First-principles data

| Crystal | System | Theory | Remark | Result |
|---|---|---|---|---|
| CH2CHCH2 adsorbed on Si-terminated IrSi(011) (axes b < a < c) with 15.3 Si per nm² adsorbed beforehand | 1.57 nm² cell | r2SCAN+rVV10//rev-vdW-DF2 | the same calculation in rev-vdW-DF2 missed its lab check on clean surfaces; the surface itself rearranges; an adsorbed state may be short-lived; the layer is metastable | formation energy (against CH4(g) and H2(g)) 1.94 eV; change in adsorption energy from the clean surface (positive if weaker) 0.03 eV |
| an O vacancy in amorphous In-Hf oxide (In:Hf = 5:1) | mean over 7 sites with 4 In around the O site, Fermi level at the conduction band minimum, against ½O2 | DFT-HSE06 | a learned potential made the glass; not checked against measurements; some of its traps are shallow in r2SCAN, and may ionise in a larger cell | formation energy (charge 0) 3.35 eV |
| Al(CH3CH(CH2)CH3)2 adsorbed on Al/Cu-terminated η2-CuAl(001) (axes b < c < a) | - | rev-vdW-DF2 | this method missed its lab check | formation energy (against Al(s), CH4(g) and H2(g)) 4.03 eV |
| I-precovered Mo(110) (6.2 I per nm²) with adsorbed NH2NH | 1.12 nm² cell | rev-vdW-DF2 | this method missed its lab check on clean surfaces | formation energy (against NH3(g) and H2(g)) 0.38 eV; change in adsorption energy from the clean surface (positive if weaker) 0.76 eV |